Crystal; Space group; Case; Theory; Remark; Result
dissociation of adsorbed AlHF2 into adsorbed AlF2 and H on the Al/Ru-terminated RuAl(110) surface; -; -; harmonic transition-state theory on optB88-vdW//rev-vdW-DF2; the same calculation in rev-vdW-DF2 missed its lab check on barriers; "log10 of the forward rate constant in s⁻¹ at 200 °C 11.4; log10 of the forward rate constant in s⁻¹ at 300 °C 11.8; log10 of the forward rate constant in s⁻¹ at 400 °C 12.1; log10 of the reactive sticking coefficient at 300 °C 0.0"
hafnium(IV) silicate; I41/amd; F replacing O paired with a vacant Hf site, charge 0, spin 1/2, about C1 symmetry, nucleus: O with 1 Si at 1.61 Å and 2 Hf at 2.13 to 2.27 Å, 2.73 Å from the atom with the most spin; r²SCAN on HSE06 geometries; "this charge is never the stable one; the sign means little, as η is near 1"; ¹⁷O NQCC -2.47 MHz
amorphous oxide of Ga and Zn in the atomic ratio 1:5; -; "O atom (bonded to 1 Ga and 3 Zn; 3.49 Å from the defect) at interstitial H (charge -1; as a hydroxyl; nearest metals Zn at 2.5 Å, Zn at 2.5 Å, Zn at 2.8 Å, Zn at 2.9 Å and Ga at 3.0 Å)"; HSE06 on r²SCAN geometries; "such values missed their lab check; a learned potential made the glass; metals trap two of the electrons, and in HSE06 such forms are almost never as stable as charge +1; includes a lasting rearrangement of the glass; the sign means little, as η is near 1"; ¹⁷O quadrupolar coupling constant C_Q -1.74 MHz
4H-carborundum; P63mc; B replacing C paired with vanadium replacing Si, 4H polytype, charge -1, spin 1/2, on the quasi-cubic site of C and the quasi-cubic site of Si, about Cs symmetry, nucleus: C with 3 Si at 1.85 to 1.87 Å and 1 V at 1.97 Å, 1.97 Å from the atom with the most spin; r²SCAN on HSE06 geometries; "a mean over unlike nuclei or directions; sensitive to the k-mesh"; local spin population from Voronoi analysis -0.007 electrons